First-principles data

Task: estimate the HSE06 result for a Zn-on-In antisite defect (ZnIn) in InGaZnO4 [P2/m] (Ga and Zn ordered in rows, charge 0, spin 1/2, on the In site with 6 O at a mean 2.19 Å, about C2h symmetry, nucleus: In with 6 O at 2.16 to 2.23 Å, 2.18 Å from the atom with the most spin, mean of 4 alike).
Answer: quadrupole coupling eQVzz/h of ¹¹⁵In 139 MHz, field-gradient asymmetry η 0.49, net spin on the atom (in its Voronoi cell) -0.001 electrons, net s spin on the atom (in its PAW sphere) -0.002 electrons and net p spin on the atom (in its PAW sphere) -0.001 electrons

Task: estimate the HSE06 result for Ca on In's site in bixbyite In2O3 [Ia-3] (charge +1, spin 1, on the In site with 6 O at a mean 2.18 Å, about Ci symmetry, nucleus: In with 5 O at 2.08 to 2.21 Å, 2.55 Å from the atom with the most spin, mean of 2 alike) (remark: a lower, rearranged state exists).
Answer: quadrupole coupling eQVzz/h of ¹¹⁵In 112 MHz, field-gradient asymmetry η 0.47, net spin on the atom (in its Voronoi cell) -0.007 electrons, net s spin on the atom (in its PAW sphere) -0.009 electrons, net p spin on the atom (in its PAW sphere) -0.008 electrons and net d spin on the atom (in its PAW sphere) 0.007 electrons